Calculated properties

With PET-MAD-S 1.6+D3(BJ) (machine-learned potential), we obtain for a 2D form of 4H-SnS2 (4 layers) a cleavage energy E_cl of 0.3 J m-2.
With PBE+D3(BJ), we obtain for a 2D form of Hf4Se3S5 [Cm, monoclinic] (1 layer) a cleavage energy E_cl of 0.4 J m-2.
With PET-OMat-S+D3(BJ) (machine-learned potential), we obtain for a 2D form of CdI2-type SnSe2 (1 layer) a cleavage energy E_cl of 0.4 J m-2.
Calculations on a 2D form of MoSeS [P-3m1, trigonal] (4 layers) with PET-MAD-S 1.6+D3(BJ) (machine-learned potential) yield a cleavage energy E_cl of 0.5 J m-2.
Calculations on a 2D form of InGaSe2 [Pm, monoclinic] (2 layers) with PBE+D3(BJ) yield a cleavage energy E_cl of 0.3 J m-2.
With PBE+D3(BJ), we obtain for a 2D form of NbSeSBr2 [C2/m, monoclinic] (2 layers) a cleavage energy E_cl of 0.3 J m-2.
With r2SCAN+D3(BJ), we obtain for a 2D form of In2TeSe [P6_3mc, hexagonal] (2 layers) a cleavage energy E_cl of 0.3 J m-2.
With SevenNet-l3i5+D3(BJ) (machine-learned potential), we obtain for a 2D form of rhombohedral Bi2Se3 (3 layers) a cleavage energy E_cl of 0.4 J m-2.